First-principles data

When the Zn_{Mo} defect in 2H-MoS2 is calculated with r2SCAN+rVV10 with HSE06 band edges (remark: a further charge may be stable), the highest stable charge is 0.00 e and the lowest stable charge is -2 e.

We ran HSE06 on the Sn_{Se} defect in As2Se3 in C2/m (at the 4i position with 3 As nearest neighbours at 2.64 Å on average) (remark: a further charge may be stable; this method missed its lab check) and found that its highest stable charge is 0.00 e and its lowest stable charge is -2 e.

We ran r2SCAN with HSE06 band edges on the Cu_{i} defect in zircon (ZrSiO4) (remark: a lower state may be missing; the carriers may be the host's own; a further charge may be stable) and found that its highest stable charge is 3 e and its lowest stable charge is -1 e.

When interstitial Ta in zinc-blende ZnSe in F-43m is calculated with DD-RSH-CAM (remark: a lower state may be missing; a further charge may be stable; this method missed its lab check), the highest stable charge is 3 e and the lowest stable charge is 0.00 e.

When the F_{i} defect in zincblende AlAs in F-43m is calculated with HSE06 (remark: a lower state may be missing; this method missed its lab check), the highest stable charge is 1 e and the lowest stable charge is -1 e.

We ran HSE06 on the F_{i} defect in baddeleyite-type HfO2 (remark: a lower state may be missing; the guest may have taken a host atom's site; this method missed its lab check) and found that its highest stable charge is 1 e.

When the P_{i} defect in zincblende CdS is calculated with HSE06 (remark: a lower state may be missing; a further charge may be stable; this method missed its lab check), the highest stable charge is 3 e.

When P on La's site in hexagonal La2O3 in P-3m1 is calculated with HSE06 (remark: a further charge may be stable), the highest stable charge is 2 e and the lowest stable charge is 0.00 e.